Computed values

Crystal & Case & Method & Remark & Result \\
\hline
a 2-atom Ni cluster on monolayer MoTe2 & lowest form found, unreacted with the surface & r2SCAN+rVV10 & this method missed its lab check; an atom lies within the surface; rests on an intact structure that is metastable against reacting with the surface & energy gain per atom on clustering of isolated adatoms (positive if clustering is favorable) -0.37 eV; energy to remove one atom from the cluster as an isolated adatom -0.74 eV; formation energy per atom relative to the bulk metal 1.28 eV; cluster binding energy per atom with respect to atoms in vacuum (> 0 if bound) 3.57 eV \\
4-atom iron cluster supported on bare β-Si$_3$N$_4$(0001) & minimum-energy configuration found, non-reacted with the surface & rev-vdW-DF2 & the same calculation in r2SCAN+rVV10 missed its lab check; an atom lies within the surface; the surface is metastable, as it has a lower form & energy gain per atom on clustering of isolated adatoms (positive if clustering is favorable) 0.01 eV; formation energy per atom relative to the bulk metal 0.42 eV; cluster binding energy per atom with respect to atoms in vacuum (> 0 if bound) 4.62 eV; energy required to break up into separate 2- and 2-atom clusters on the surface 0.57 eV \\
4-atom Rh cluster supported on α-cristobalite SiO$_2$(101) with a single-silanol density of 4.9 nm⁻² & minimum-energy configuration found, non-reacted with the surface & rev-vdW-DF2 & the same calculation in r2SCAN+rVV10 missed its lab check; may include a change of the surface itself; the intact adatom is only metastable; rests on an intact structure that is metastable against reacting with the surface & energy gain per atom on clustering of isolated adatoms (positive if clustering is favorable) 1.74 eV; energy to remove one atom from the cluster as an isolated adatom 2.79 eV \\
a 2-atom Sn cluster on bare ZrN(100) & lowest form found, unreacted with the surface & DFT (PBEsol) & the same calculation in r2SCAN+rVV10 missed its lab check & energy gain per atom on clustering of isolated adatoms (positive if clustering is favorable) 0.02 eV; energy to remove one atom from the cluster as an isolated adatom 0.05 eV \\
Sb cluster with 4 atoms on Ag(111) & minimum-energy configuration found, non-reacted with the surface & r2SCAN+rVV10 & this method missed its lab check & energy gain per atom on clustering of isolated adatoms (positive if clustering is favorable) 0.44 eV; energy to remove one atom from the cluster as an isolated adatom 0.50 eV; cluster binding energy per atom with respect to atoms in vacuum (> 0 if bound) 3.13 eV; energy required to break up into separate 2- and 2-atom clusters on the surface 0.82 eV \\
TiC(100)-supported Pt_2 cluster (bare support) & minimum-energy configuration found, non-reacted with the surface & r2SCAN+rVV10 & this method missed its lab check & energy gain per atom on clustering of isolated adatoms (positive if clustering is favorable) 0.28 eV; energy to remove one atom from the cluster as an isolated adatom 0.56 eV; formation energy per atom relative to the bulk metal 0.98 eV; cluster binding energy per atom with respect to atoms in vacuum (> 0 if bound) 5.13 eV \\
a 3-atom In cluster on TiN(111), with a full layer of NH in the places of the next N & lowest form found, unreacted with the surface & r2SCAN+rVV10 & this method missed its lab check; an idealized termination & energy gain per atom on clustering of isolated adatoms (positive if clustering is favorable) -0.21 eV; energy to remove one atom from the cluster as an isolated adatom -0.38 eV; cluster binding energy per atom with respect to atoms in vacuum (> 0 if bound) 1.80 eV \\